First-principles data

* Fm-3m Pt(111) on Pna21 MgSiN2(100): r²SCAN+rVV10 with HSE06 band edges (remark: this method failed a lab check: a barrier's change between two metals on one substrate) Schottky barrier to the conduction band 3.57 eV, Schottky barrier to the valence band 2.02 eV
* Ru/SiGe (110) interface: r²SCAN with HSE06 band edges Schottky barrier to the conduction band 0.777 eV, Schottky barrier to the valence band 0.257 eV
* rock-salt tantalum monocarbide: DFT-r2SCAN calculated band gap 0.00 eV
* I4/mmm TiAl3(112) on F-43m GaP(110): r²SCAN+rVV10 minimum atom–atom distance between film and substrate 2.42 Å, interface dipole barrier -0.465 eV
* tetragonal MgF2 (101) covered by rutile RuO2 (101), lattice match 2: r²SCAN+rVV10 minimum atom–atom distance between film and substrate 2.07 Å, interface dipole barrier -0.426 eV
* P4/nmm LaOF(101) on Cmcm CaSO4(100): r²SCAN+rVV10 with HSE06 band edges valence-band offset (film minus the substrate) 1.58 eV, conduction-band offset (film minus the substrate) -0.245 eV
* tetragonal NaMgAs (001) covered by fcc Au (111), lattice match 2: r²SCAN+rVV10 minimum atom–atom distance between film and substrate 2.72 Å, interface dipole barrier 2.61 eV
* fcc Ni (111) on trigonal La2O3 (0001): r²SCAN+rVV10 with HSE06 band edges (remark: this method failed a lab check: a barrier's change between two metals on one substrate) Schottky barrier to the conduction band 1.52 eV, Schottky barrier to the valence band 3.75 eV
* FeB-type ZrGe (001) covered by fcc Pt (110): r²SCAN+rVV10 ideal work of separation 4.22 J/m2, minimum atom–atom distance between film and substrate 2.34 Å, ΔΦ (film relative to the substrate) 1.55 eV
* theta-copper dialuminide: the RPA on two polymorphs (on r²SCAN's orbitals) RPA total-energy difference with respect to the other phase (positive if this one is higher) 31 meV per atom
* tetragonal AgInSe2 (101) covered by PbFCl-type BaHBr (001): r²SCAN+rVV10 ideal work of separation 0.220 J/m2, minimum atom–atom distance between film and substrate 2.85 Å, interface dipole barrier -0.0723 eV
* rhombohedral Cs2O (10-14) deposited on cubic BaSnO3 (100): r²SCAN+rVV10 with HSE06 band edges valence-band offset (film minus the substrate) 1.72 eV, conduction-band offset (film minus the substrate) 1.40 eV
* tetragonal Si3Ge (112) [diamond structure (110)] covered by AlB2-type YSi2 (10-11): r²SCAN+rVV10 minimum atom–atom distance between film and substrate 2.32 Å, interface dipole barrier -0.809 eV
* NiSi/Ge (110) interface: r²SCAN with HSE06 band edges Schottky barrier to the conduction band 0.585 eV, Schottky barrier to the valence band 0.0677 eV
* anti-PbCl2-type Cs2S (001) deposited on cubic SrTiO3 (100): r²SCAN+rVV10 with HSE06 band edges valence-band offset (film minus the substrate) 2.13 eV, conduction-band offset (film minus the substrate) 2.01 eV
* trigonal SnSe2 (0001) covered by cubic K2O (111): r²SCAN+rVV10 ideal work of separation 0.520 J/m2, minimum atom–atom distance between film and substrate 3.16 Å, interface dipole barrier -3.30 eV
* KTa0.5Nb0.5O3/Y0.5Bi0.5ScO3 heterostructure grown on KTa0.5Nb0.5O3(001): a dielectric-dependent hybrid + SOC (remark: this method failed a lab check: barrier for electrons) conduction-band offset (second layer minus the first layer) 1.72 eV
* monolayer MoSSe (S side down) contacted by Rh (100): r²SCAN+rVV10 unrelaxed W_sep 1.99 J/m2, interfacial separation d_int 2.04 Å, WF of the contact 5.20 eV, vacuum-level shift ΔE_vac upon sheet adsorption -0.833 eV
* rhombohedral BiAlO3 (11-20) covered by tetragonal FePt (100): r²SCAN+rVV10 (remark: this method failed a lab check: work of separation) ideal work of separation 2.23 J/m2
* rhombohedral Bi (0001) on trigonal InSiTe3 (0001): r²SCAN+rVV10 with HSE06 band edges (remark: this method failed a lab check: a barrier's change between two metals on one substrate) Schottky barrier to the conduction band 0.103 eV, Schottky barrier to the valence band 0.770 eV
* cubic GaN (100) covered by orthorhombic CaSc2O4 (001), lattice match 2: r²SCAN+rVV10 ideal work of separation 3.13 J/m2, minimum atom–atom distance between film and substrate 1.86 Å, interface dipole barrier -3.68 eV
* hexagonal Ti (0001) on monoclinic HfZrO4 (102) [ferroelectric hafnia (210)]: r²SCAN+rVV10 with HSE06 band edges (remark: this method failed a lab check: a barrier's change between two metals on one substrate) Schottky barrier to the conduction band 0.933 eV, Schottky barrier to the valence band 4.79 eV
* film of WZr on amorphous HfO2: r²SCAN with HSE06 band edges (remark: a learned potential made the glass; doubtful) Schottky barrier to the valence band 4.35 eV
* cubic Rb3AuO (110) covered by cubic PbSe (110): r²SCAN+rVV10 ideal work of separation 0.705 J/m2, minimum atom–atom distance between film and substrate 2.08 Å, interface dipole barrier 2.56 eV